Calculated properties

At the r2SCAN with spin–orbit coupling level, triclinic C11H16N2O6Zn in P1, triclinic shows a valence spin splitting of 0.00 meV and a conduction spin splitting of 0.00 meV. According to r2SCAN+U+rVV10 shifted to the HSE06 gap, rhombohedral RbMnBr2Cl in R-3m, rhombohedral has an onset of direct absorption at 1 per μm of 4.65 eV, a calculated onset above band gap of 0.01 eV, an onset of direct absorption at 10 per μm of 5.19 eV, a direct absorption at 589 nm of 0.00 per μm and an efficiency of an ideal solar cell 0.5 μm thick by direct absorption of 0.0 %.